{"compound": "Ag₂MnGeSe₄", "space_group": "Pmn2₁", "method": "r2SCAN+rVV10 shifted to the HSE06 gap", "calculated onset above band gap [eV]": 0.10, "onset of direct absorption at 10 per μm [eV]": 2.19, "direct absorption at 589 nm [per μm]": 7.9, "efficiency of an ideal solar cell 0.5 μm thick by direct absorption [%]": 30.1}
{"compound": "Mg₄CuIn", "space_group": "C2/c", "method": "r²SCAN", "reflectance (450 nm) [%]": 81, "reflectance (550 nm) [%]": 81, "reflectance (633 nm) [%]": 80, "reflectance (650 nm) [%]": 79}
{"compound": "Cs2RbEuF6", "space_group": "P21/c", "method": "r2SCAN shifted to the HSE06 gap", "refractive index at long wavelengths": 1.41, "electronic permittivity": 2.00, "refractive index at 589 nm": 1.42, "birefringence at long wavelengths": 0.002, "birefringence at 589 nm": 0.002, "Abbe number": 120}
{"compound": "Cs₂Rb₅O₂Br₃", "space_group": "I4/mmm", "method": "r2SCAN+rVV10", "electrons per atom (filled shells, Cs 5p)": 5.9, "band centre from the valence band top (filled shells, Cs 5p) [eV]": -9.42, "electrons per atom (filled shells, Rb 4p)": 6.0, "band centre from the valence band top (filled shells, Rb 4p) [eV]": -11.61, "electrons per atom (filled shells, O 2p)": 5.5, "band centre from the valence band top (filled shells, O 2p) [eV]": -0.53}
{"compound": "La₂IrAgZn", "space_group": "P2₁/m", "method": "r²SCAN", "states at the Fermi level [per eV per atom]": 0.59}
{"compound": "Co(HSeO3)2·2H2O", "space_group": "P21/c", "method": "r2SCAN+U+rVV10", "electrons per atom (filled shells, O 2p)": 4.9, "band centre from the valence band top (filled shells, O 2p) [eV]": -3.83}
{"compound": "Rb3Pm2ErS6", "space_group": "C2/m", "method": "r2SCAN+rVV10", "nearest neighbours (Er–S) [Å]": 2.75, "nearest neighbours (Pm–S) [Å]": 2.83, "nearest neighbours (Rb–S) [Å]": 3.29}
{"compound": "Sc₂Pt₂In", "space_group": "Immm", "method": "r²SCAN", "elastic constant (C11) [GPa]": 233, "elastic constant (C12) [GPa]": 105, "elastic constant (C13) [GPa]": 83.1, "elastic constant (C22) [GPa]": 272, "elastic constant (C23) [GPa]": 70.3, "elastic constant (C33) [GPa]": 170}
{"compound": "KCr3F9", "space_group": "Amm2", "method": "HSE", "sizes of the largest moments within atomic spheres (Cr) [μB]": 2.72}
{"compound": "CaLa₆Mg₅", "space_group": "Cmmm", "method": "r²SCAN", "calculated band gap [eV]": 0.0}
{"compound": "Tl₅FeBr₈", "space_group": "I4̄", "method": "r2SCAN+U+rVV10", "energy above hull [meV/atom]": 141, "density [g/cm³]": 5.07, "formation energy with spin-orbit coupling [eV/atom]": -0.692}
{"compound": "Au₄GaSnSb₂", "space_group": "I4/mmm", "method": "r²SCAN", "width of hyperbolic range [eV]": 0.00, "mean interband ε2 from 800 to 2500 nm": 45}
{"compound": "LiV₃O₆(TeO₃)₂", "space_group": "P1̄", "method": "r2SCAN shifted to the HSE06 gap", "refractive index at long wavelengths": 2.26, "electronic permittivity": 5.13, "refractive index at 589 nm": 2.39, "birefringence at long wavelengths": 0.195, "birefringence at 589 nm": 0.268, "Abbe number": 12}
{"compound": "Ti₂CAs", "space_group": "P6₃/mmc", "method": "r²SCAN", "resistivity times mean free path along worst axis [×10⁻¹⁶ Ω m²]": 14.9}
{"compound": "Hf₃Au₄Si₂", "space_group": "P6̄2m", "method": "r²SCAN", "colour CIELAB (L*)": 75, "colour CIELAB (a*)": 1, "colour CIELAB (b*)": -6, "colour CIELAB (C*)": 6}
{"compound": "Ba₂BiCu₄O₈", "space_group": "Cmmm", "method": "r²SCAN", "states at Fermi level with spin-orbit coupling [per eV per atom]": 0.14}
{"compound": "Ag₂CrO₄", "space_group": "I4̄2m", "method": "r²SCAN", "electron effective mass [electron masses]": 0.91}
{"compound": "3R-MoSe₂", "method": "r2SCAN+rVV10", "field gradient Vzz (Mo) [×10²¹ V/m²]": -7.05, "field gradient's asymmetry (Mo)": 0.00, "quadrupole coupling size (Mo) [MHz]": 3.75, "highest NQR line (Mo) [MHz]": 1.12}
{"compound": "SrCo₂B₂", "space_group": "I4/mmm", "method": "r²SCAN", "plasma frequency [eV]": 2.60, "rms Fermi velocity [×10⁵ m/s]": 4.11, "resistivity times mean free path [×10⁻¹⁶ Ω m²]": 31.2, "lowest plasma frequency [eV]": 2.01, "highest plasma frequency [eV]": 2.86, "resistivity times mean free path along best axis [×10⁻¹⁶ Ω m²]": 26.3}
{"compound": "CuCo₃(PO₄)₄", "space_group": "Pm", "method": "r2SCAN+U", "hole mass (at 3° from [10−1]) [m_e]": 3.7, "hole mass (along b) [m_e]": 9.0, "hole mass (at 23° from the normal to the bc plane) [m_e]": 29}
{"compound": "Ca₂RuAl₃", "space_group": "P6₃/mmc", "method": "r²SCAN", "quadrupole coupling size (Ru) [MHz]": 58.5, "highest NQR line (Ru) [MHz]": 17.5, "field gradient Vzz (Al) [×10²¹ V/m²]": -2.78, "field gradient's asymmetry (Al)": 0.48, "quadrupole coupling size (Al) [MHz]": 9.86, "highest NQR line (Al) [MHz]": 2.84}
{"compound": "PaCl4", "space_group": "I41/amd", "method": "r2SCAN+rVV10 shifted to the HSE06 gap", "refractive index at 589 nm (across c)": 1.95, "refractive index at 589 nm (along c)": 1.89}
{"compound": "Pt₃Cu₄Zn", "space_group": "Immm", "method": "r²SCAN", "mean interband ε2 from 800 to 2500 nm": 42}
{"compound": "KHo(CO₃)₂", "space_group": "C2/c", "method": "r²SCAN", "remark": "4f levels left out", "gap slope with pressure [meV/GPa]": 39.2, "calculated gap slope with log volume [eV]": -2.37, "calculated least direct gap slope with log volume [eV]": -2.37, "hydrostatic bulk modulus [GPa]": 60.5}
{"compound": "BaSn(BO3)2", "space_group": "R-3", "method": "r2SCAN shifted to the HSE06 gap", "onset of direct absorption at 1 per μm [eV]": 6.33, "calculated onset above band gap [eV]": 0.61, "onset of direct absorption at 10 per μm [eV]": 6.58, "direct absorption at 589 nm [per μm]": 0.00, "efficiency of an ideal solar cell 0.5 μm thick by direct absorption [%]": 0.0}
{"compound": "Cd2PCl2", "space_group": "P21/c", "method": "r²SCAN", "hole mass (along c) [m_e]": 0.37, "hole mass (along b) [m_e]": 0.41, "hole mass (normal to the bc plane) [m_e]": 23}
{"compound": "ZrTiIr₂", "space_group": "Cmcm", "method": "r²SCAN", "shear modulus [GPa]": 64.5, "Young's modulus [GPa]": 175, "Poisson ratio": 0.36, "density [g/cm³]": 13, "hydrostatic bulk modulus [GPa]": 199, "universal anisotropy index": 2.7}
{"compound": "Li₂YAcTe₄", "space_group": "P2/m", "method": "r2SCAN+rVV10", "electron mass (along c) [m_e]": 0.38, "electron mass (along b) [m_e]": 0.44, "electron mass (normal to the bc plane) [m_e]": 0.58}
{"compound": "C₁₀H₁₀ClNO₃", "space_group": "P2₁", "method": "r2SCAN+rVV10", "elastic constant (C46) [GPa]": 0.7}
{"compound": "Sr₂RhGe₂", "space_group": "C2/m", "method": "r²SCAN", "colour CIELAB (L*)": 72, "colour CIELAB (a*)": -1, "colour CIELAB (b*)": 5, "colour CIELAB (C*)": 5}
{"compound": "Sm₃Ga", "space_group": "Pm3̄m", "method": "r²SCAN", "volume [Å³ per atom]": 27}
{"compound": "ZnBi", "space_group": "P6₃/mmc", "method": "r2SCAN+rVV10", "interband ε2 (3 eV)": 9.6, "interband ε2 (5 eV)": 5.4}